Within PBEsol, the (1 1 0) surface of monoclinic InSnI3 [C2/m] (8.6 Å thick film) is found to have an E_vac − E_VBM of 5.39 eV.
Within rev-vdW-DF2, a P substitutional on Mo in hexagonal MoTe2 (1 out of 8) is found to have an a-axis lattice constant of 3.572 Å, a c lattice constant of 13.91 Å, an average distance from the dopant site to its 6 nearest neighbors of 2.642 Å and a relative change in mean atomic volume of 1.013 %.
Within PBEsol, a Fe substitutional on Ni (next to 3 Ge and 3 Si) in monoclinic Pt4Ni4Ge5Si3 [Cm] (1 out of 8) is found to have an energy of substitution of 0.03 eV.
Pb2CuO3 [Immm] was studied in PBEsol+DMFT, where its maximum long-time d-shell magnetic moment in the paramagnetic phase equals 0.075 μ_B, its maximum instantaneous local moment of a d shell equals 0.702 μ_B and its quasiparticle mass enhancement factor m*/m_b equals 1.234.
The (11-20) surface of hexagonal La2PtSe [P63/mmc] (6.2 Å thick film) was studied in HSE06 (remark: doubtful: this k-mesh is coarse for a metal), where its conduction band minimum below the vacuum level equals 2.58 eV.
Within SevenNet-0 (machine-learned potential), rhombohedral HfZn3Ga3 [R-3m] is found to have a compression modulus of 75 GPa.
A (110) film of AuBi (about 10 Å thick, with Cu for the outermost Au) was studied in HISS+SOC, where its vacuum work function equals 4.13 eV.
Within PBEsol, the (010) surface of K2HOBr [P21/m] (6.3 Å film) is found to have a conduction band minimum below the vacuum level of 1.46 eV.